First-principles data

[RPBE//r2SCAN+rVV10] amorphous SiO₂ surface with 4.1 OH groups per square nanometer, reaction (O)2SiH(NMe2)* + H2O → (O)2SiH(OH)* + HNMe2 (co-reactant's ligand exchange; following O-H* + SiH(NMe2)3 → O-SiH(NMe2)2* + HNMe2 and then O-H* + O-SiH(NMe2)2* → (O)2SiH(NMe2)* + HNMe2; the grafted Si is bonded to two O of the surface), simulation cell of area 1.45 nm² (remark: not checked against measurements; one patch of a glass that a learned potential made): adsorption energy before reaction (negative if bound) = -0.08 eV, reaction energy (from the separated reactants to the separated products) = -0.29 eV, reaction energy (from the separated reactants to the separated products, at the best site found) = -0.21 eV, reaction energy (from the separated reactants to the adsorbed products, before desorption) = -0.66 eV, desorption energy of the gaseous product = 0.37 eV
[r2SCAN+rVV10] 2×1 reconstruction of the clean Si(001) surface, reaction SiH3Cl(g) → SiH2Cl* + H* (dissociative adsorption) at neighbouring atoms of two dimers in one row (bare Ge and bare Ge), surface supercell of 2.36 nm² (remark: not checked against measurements): adsorption energy before reaction (negative if bound) = -0.47 eV
[ωB97M-V//r2SCAN+rVV10] β-ZrF₄ (1̄11) surface, ligand transfer F* + Al(CH3)3 → CH3* + AlF(CH3)2, which hands CH3 to a top Zr atom (originally bonded to 6 F), cell area 1.80 nm² (remark: not checked against measurements): adsorption energy before reaction (negative if bound) = -0.78 eV, reaction energy (from the separated reactants to the separated products) = 0.33 eV, reaction energy (from the separated reactants to the adsorbed products, before desorption) = -1.20 eV, desorption energy of the gaseous product = 1.53 eV
[r2SCAN+rVV10] Ge(100)-(2×1), with one H on each dimer atom, reaction Ge-H* + ZrCp(NMe2)3 → Ge-NMe2* + ZrH(C5H5)(NMe2)2 (ligand's swap with surface hydrogen), 1.28 nm² cell (remark: not checked against measurements): adsorption energy before reaction (negative if bound) = -0.68 eV, reaction energy (from the separated reactants to the separated products) = 0.72 eV, reaction energy (from the separated reactants to the adsorbed products, before desorption) = 0.18 eV, desorption energy of the gaseous product = 0.55 eV
[rev-vdW-DF2//r2SCAN+rVV10] AlN(10-10), with one NH2 on each top Al and one H on each top N, reaction N-H* + Ti(OiPr)4 → N-Ti(OiPr)3* + iPrOH (first ligand exchange), 0.93 nm² cell (remark: not checked against measurements): adsorption energy before reaction (negative if bound) = -1.06 eV, reaction energy (from the separated reactants to the separated products) = 0.12 eV, reaction energy (from the separated reactants to the separated products, at the best site found) = -0.09 eV, reaction energy (from the separated reactants to the adsorbed products, before desorption) = -0.38 eV, desorption energy of the gaseous product = 0.50 eV
[HSE06-D3(BJ)//r2SCAN+rVV10 with a ωB97M-V cluster correction] otherwise H-covered Si(001)-2×1 with rebonded SB steps, reaction SnH4(g) → SnH3* + H* (dissociative adsorption) at the two atoms of the upper terrace's last dimer (bare Si and bare Si), 4.73 nm² cell (remark: not checked against measurements): adsorption energy before reaction (negative if bound) = -0.45 eV, reaction energy (from the separated reactants to the product) = -2.69 eV
[rev-vdW-DF2//r2SCAN+rVV10] adsorbate-free InP(110), reaction WF6 → WF5* + F* (dissociative adsorption), surface supercell of 1.47 nm² (remark: not checked against measurements): adsorption energy before reaction (negative if bound) = -0.57 eV, reaction energy (from the separated reactants to the product) = -0.29 eV
[rev-vdW-DF2//r2SCAN+rVV10] hydroxylated bixbyite In2O3(111), with 3.4 bridging OH per nm², reaction O-InMe2* + N2O → O-InMe(OMe)* + N2 (oxidant's insertion; following O-H* + InMe3 → O-InMe2* + CH4; the grafted In is bonded to one O and one OH of the surface), 1.78 nm² cell (remark: not checked against measurements): adsorption energy before reaction (negative if bound) = -0.28 eV, reaction energy (from the separated reactants to the separated products) = -2.45 eV, reaction energy (from the separated reactants to the adsorbed products, before desorption) = -2.57 eV, desorption energy of the gaseous product = 0.12 eV
[HSE06-D3(BJ)//r2SCAN+rVV10 with a ωB97M-V cluster correction] β-Si3N4(0001) with 6.0 F and 6.0 NH per nm², etch step (*N)SiF3 + HCl(g) → *NH + SiClF3(g) (HCl breaking the last Si-N back bond; once the site has reacted with 2 HF), 1.50 nm² cell (remark: not checked against measurements): adsorption energy before reaction (negative if bound) = -0.29 eV, reaction energy (from the separated reactants to the separated products) = -0.22 eV, reaction energy (from the separated reactants to the adsorbed products, before desorption) = -0.54 eV, desorption energy of the gaseous product = 0.33 eV
[RPBE//r2SCAN+rVV10] hydroxylated α-Al₂O₃(0001) surface with 15.3 nm⁻² of bridging OH, reaction O-H* + Sn(OMe)4 → O-Sn(OMe)3* + MeOH (first ligand exchange), simulation cell of area 1.37 nm² (remark: not checked against measurements): adsorption energy before reaction (negative if bound) = -0.02 eV, reaction energy (from the separated reactants to the separated products) = 0.07 eV, reaction energy (from the separated reactants to the separated products, at the best site found) = -0.32 eV, reaction energy (from the separated reactants to the adsorbed products, before desorption) = 0.09 eV, desorption energy of the gaseous product = -0.02 eV
[rev-vdW-DF2//r2SCAN+rVV10] fluorinated ZnO(101̄0) in the wurtzite structure, 11.9×10¹⁴ F/cm², ligand transfer F* + Sn(CH3)4 → CH3* + SnF(CH3)3, which hands CH3 to a top Zn atom (originally bonded to 4 F and 1 O), cell area 1.34 nm² (remark: not checked against measurements; the surface is metastable, as it has a lower form): adsorption energy before reaction (negative if bound) = -0.37 eV, reaction energy (from the separated reactants to the separated products) = 0.39 eV, reaction energy (from the separated reactants to the adsorbed products, before desorption) = -0.40 eV, desorption energy of the gaseous product = 0.79 eV, reaction energy (from the separated reactants to the separated products, in the surface's lowest form found) = 0.16 eV
[HSE06-D3(BJ)//r2SCAN+rVV10] +1.5% biaxially strained clean GaN(101̄0), reaction Ga(CH3)3(g) → Ga(CH3)2* + CH3* (dissociative adsorption; Ga(CH3)2 goes to the N atom and CH3 to the Ga atom) at two bonded surface atoms (bare Ga and bare N), surface supercell of 1.35 nm² (remark: not checked against measurements): adsorption energy before reaction (negative if bound) = -1.73 eV, reaction energy (from the separated reactants to the product) = -2.65 eV
[RPBE//r2SCAN+rVV10] diamond (111) (H-terminated apart from the reacting site), reaction H(g) + NH2* → NH* + H2(g) (abstraction by a radical) at a surface C atom, H adsorbed on a neighbouring C atom, 0.88 nm² slab cell (remark: not checked against measurements): adsorption energy before reaction (negative if bound) = 0.07 eV, reaction energy (from the separated reactants to the separated products) = -0.39 eV, reaction energy (from the separated reactants to the adsorbed products, before desorption) = -0.39 eV, desorption energy of the gaseous product = 0.00 eV
[rev-vdW-DF2//r2SCAN+rVV10] anatase TiO₂(001) with a terminal hydroxyl coverage of 4.7 OH/nm², reaction OH* + MeOH → OMe* + H2O (surface group's replacement), surface supercell of 1.28 nm² (remark: not checked against measurements): adsorption energy before reaction (negative if bound) = -0.79 eV, reaction energy (from the separated reactants to the separated products) = -0.22 eV, reaction energy (from the separated reactants to the adsorbed products, before desorption) = -0.43 eV, desorption energy of the gaseous product = 0.21 eV